Calculated properties

formula & space group & case & theory & remark & density of states within about 0.4 eV of the Fermi level [states/eV per atom] \\
\hline
HfMoS₂Te₂ & P3m1 & - & PBE+D3(BJ) & - & 0.424 \\
Ni₆AuCu₂Sn₃ & P3̄m1 & - & PBE & - & 0.533 \\
Pt₃SSe₅ & R3 & - & PBE+D3(BJ) & doubtful: it relaxed to a cell whose proportions differ from the given one's by over 8% & 0.230 \\
Al2Au & I4/mcm & neutral Al-on-Au antisite, 24-atom cell & PBEsol & - & 0.311 \\
InBNSb & P3m1 & Si dopant on a N site, under -1.2% of biaxial strain in the (0001) plane (on the ordered crystal's own axes), 25% Si & WC & - & 0.177 \\
BaFe₂Al₉ & P6/mmm & neutral O interstitial defect, 24-atom cell & revTPSS & - & 0.453 \\
ordered BiSb₀.₅As₁.₅ & Cm & - & rev-vdW-DF2 & - & 0.205 \\
AuSb₂ (gold diantimonide) & Pa3̄ & As dopant on a Sb site, 1 in 16 & PBE & - & 0.436 \\
TaWMo₂S₈ & Pmm2 & - & optB86b-vdW & - & 0.278 \\
Au3AgIn & P3m1 & neutral Au vacancy (next to 3 Ag, 6 Au and 2 In), 30-atom cell & vdW-DF2 & doubtful & 0.281 \\
AgCuAl₃ & P3m1 & Pb dopant on an Ag site, 1 in 6 & r²SCAN & - & 0.270 \\
CaCdBiF & P4/nmm & - & r²SCAN & - & 0.023 \\
HfZrTi₂Se₈ & P3m1 & P dopant on a Se site (site 5 of 8), 12.5% P & LDA & - & 0.322 \\
HfZrTiN₃ & I4mm & - & PBE & - & 0.375 \\
ordered WGe₀.₅Si₁.₅ & Amm2 & neutral vacancy on the Ge sublattice, 36-atom cell & r2SCAN+D3(BJ) & - & 0.275 \\
Zr₂AlN & P6₃/mmc & neutral H interstitial defect, 32-atom cell & r²SCAN & - & 0.351 \\